formula  space group  method  formation energy [eV/atom]
Cu$_7$O$_8$  Immm  DFT (r2SCAN)  -0.66